compound & space group & case & lab value & functional & remark & result \\
\hline
Mn2Sb & P4/nmm & spins alternating (110) planes & - & PBEsol & doubtful & degree of spin polarisation around E$_{F}$ 21.40 % \\
tetragonal Fe$_{3}$Pt$_{2}$Mn$_{3}$ & P$\bar{4}$m2 & - & - & PBE & not the ground state & degree of spin polarisation around E$_{F}$ -18.11 %; maximum local spin moment 3.304 Bohr magnetons \\
Ba2SrIrO6 & Fm-3m & - & - & PBEsol & not the ground state & degree of spin polarisation around E$_{F}$ 28.01 %; maximum local spin moment 1.369 Bohr magnetons \\
VHfCN & P4/mmm & - & - & PBE & doubtful & degree of spin polarisation around E$_{F}$ 11.06 %; maximum local spin moment 0.221 Bohr magnetons \\
Cu3Au-type MnPt$_{3}$ & - & - & ordered moment 3.6 μB (for Mn) & PBE & - & degree of spin polarisation around E$_{F}$ 23.30 %; maximum local spin moment 3.712 Bohr magnetons \\
orthorhombic Mo$_{2}$TiVO$_{8}$ & Pmmm & - & - & LDA & - & degree of spin polarisation around E$_{F}$ 17.12 %; maximum local spin moment 1.083 Bohr magnetons \\
tetragonal PbRu$_{2}$ZrO$_{6}$ & P4/mmm & - & - & r2SCAN & - & degree of spin polarisation around E$_{F}$ -80.47 %; maximum local spin moment 0.622 Bohr magnetons \\
Sr2TiRuO6 & P4/mbm & - & - & TPSS & doubtful & degree of spin polarisation around E$_{F}$ -45.91 %; maximum local spin moment 1.376 Bohr magnetons \\
orthorhombic MnPd$_{2}$Ni & Pmm2 & +5.4% shear strain between [100] and [010] & - & PBEsol & doubtful & degree of spin polarisation around E$_{F}$ -7.21 % \\
tetragonal Ba$_{3}$Ru$_{2}$O$_{7}$ & I4/mmm & +1% uniaxial strain along [001] & - & PBEsol & - & degree of spin polarisation around E$_{F}$ -3.87 %; E$_{strained}$ − E$_{unstrained}$ 0.307 meV per atom; uniaxial stress (tension positive) 1.406 GPa \\
cubic SrRuO$_{3}$ & Pm$\bar{3}$m & - & - & LDA & - & degree of spin polarisation around E$_{F}$ 11.26 % \\
IrRh2Co9 & P-62m & +2.25% biaxial strain in the (0001) plane & - & PBE & - & degree of spin polarisation around E$_{F}$ -36.69 %; maximum local spin moment 1.790 Bohr magnetons; E$_{strained}$ − E$_{unstrained}$ 15.91 meV per atom; average in-plane stress (σ$_{xx}$ + σ$_{yy}$)/2 (tensile > 0) 9.213 GPa \\
orthorhombic Fe$_{5}$Co$_{2}$ & Fmmm & +0.8% biaxial strain in the (001) plane & - & PBEsol & - & degree of spin polarisation around E$_{F}$ -17.10 %; maximum local spin moment 2.449 Bohr magnetons; E$_{strained}$ − E$_{unstrained}$ 1.437 meV per atom; average in-plane stress (σ$_{xx}$ + σ$_{yy}$)/2 (tensile > 0) 2.798 GPa \\
tetragonal Ba$_{2}$TiMnO$_{6}$ & P4/mmm & on the lattice of Ba2ZrMnO6 & - & PBE & doubtful & degree of spin polarisation around E$_{F}$ 68.71 % \\
hexagonal Y$_{2}$Mn$_{2}$N$_{3}$Cl$_{3}$ & P$\bar{6}$m2 & - & - & LDA & doubtful & degree of spin polarisation around E$_{F}$ 55.08 % \\
VFeC & P3m1 & +0.8% uniaxial strain along [0001] & - & PBEsol & doubtful & degree of spin polarisation around E$_{F}$ 14.62 % \\